First-principles data

r2SCAN+rVV10 predicts that SiH2Cl2 adsorbed on amorphous Al2O3 with 7.2 OH per nm² (coverage 0.90 per nm², intact) (remark: one small patch, and a learned potential made the glass; the surface is metastable, as it has a lower form; a bond of the surface opens) has a net Bader charge of the adsorbate of 0.02 e and an E_vac(after adsorption) − E_vac(before adsorption) of 0.45 eV.

ωB97M-V//ωB97X-D3(BJ) gives the dissociation of gas-phase CF3CHO⁺ into CF2CHO⁺ and F (parent molecule: trifluoroacetaldehyde) (remark: not checked against measurements) an energy of dissociation at 0 K of 2.95 eV.

r2SCAN meta-GGA predicts that glide by [010] on the (001) slip plane of NbAs (niobium arsenide) (I4_1md, #109) (glide plane in the 1.97 Å interlayer gap) has a Burgers vector magnitude of the slip of 3.458 Å.

transition-state theory on optB88-vdW//r2SCAN+rVV10 predicts that the reaction MoO2Cl* + H2 → MoHO2* + HCl on amorphous Ta2O5 with 4.7 OH per nm², carrying the product of O-H* + MoO2Cl2 → O-MoO2Cl* + HCl (1.27 nm² periodic slab, gas held at 10 Pa) (remark: not checked against measurements; one patch of a glass that a learned potential made; the precursor's own reaction is doubtful; the reference surface relaxed to a lower form; the slab has a lower form) has a base-10 logarithm of the per-site net rate in s⁻¹ at 150 °C, assuming no competing reactions of -14.6, a base-10 logarithm of the per-site net rate in s⁻¹ at 250 °C, assuming no competing reactions of -11.4, a base-10 logarithm of the per-site net rate in s⁻¹ at 350 °C, assuming no competing reactions of -9.2 and a base-10 logarithm of the per-site net rate in s⁻¹ at 450 °C, assuming no competing reactions of -7.6.

harmonic transition-state theory on optB88-vdW//rev-vdW-DF2 predicts that the reaction Ta((CH3)3CN)(N(CH3)2)2(NH2)* → Ta((CH3)3CN)(HN(CH3)2)(N(CH3)2)(NH)* on N-terminated ε-TaN(10-11) (remark: the same calculation in rev-vdW-DF2 missed its lab check on barriers) has a log10(k1/s⁻¹), forward step, T = 200 °C of 6.7, a log10(k1/s⁻¹), forward step, T = 300 °C of 8.0, a log10(k1/s⁻¹), forward step, T = 400 °C of 8.9 and a log10(k_rev/s⁻¹) at 300 °C of 2.8.

HSE06 + Boltzmann transport with a constant mean free path gives niobium gallium carbide MAX phase (relaxed using the r2SCAN functional) (remark: the same calculation in r2SCAN missed its lab check; a component's sign depends on the scattering that is assumed; so anisotropic that a polycrystal's value can lie far from the mean) a normal Hall coefficient at 295 K (low field along a, negative for n-type conduction) of -1.21 ×10⁻¹⁰ m³/C, a low-field ordinary Hall coefficient RH at 295 K for B ∥ c of 1.25 ×10⁻¹⁰ m³/C and an ordinary Hall coefficient R0 in the weak-field limit at 295 K, averaged over directions (negative for electron-like carriers) of -0.392 ×10⁻¹⁰ m³/C.

PBE0-D3(BJ) predicts that the gas-phase reaction Al(N(CH3)2)3 → AlH(N(CH3)2)2 + CH3NCH2 (remark: the same calculation in ωB97M-V missed its lab check on main-group barriers; the saddle lies below the separated products) has an enthalpy of activation at 298 K for a single step of 174.4 kJ mol⁻¹ and a ΔS‡(298 K, 1 bar), single step of 15 J/(mol K).

r2SCAN on r2SCAN+rVV10 geometries predicts that a C atom (bonded to 3 H and Zn, and to Zn of the surface) of intact adsorbed ZnMe2 on bare amorphous InGaZnO4 substrate (areal coverage of 0.86 per square nanometer) (remark: one small patch, and a learned potential made the glass; at best metastable, as a reacted form is lower) has a ground-state Bader charge of C of -0.51 e, an atoms-in-molecules (AIM) charge on C with the core vacancy present and its charge counted of -1.26 e and a change in adsorbate Bader electron population from the ground state to the core-hole state (overestimates electron transfer) of 0.28.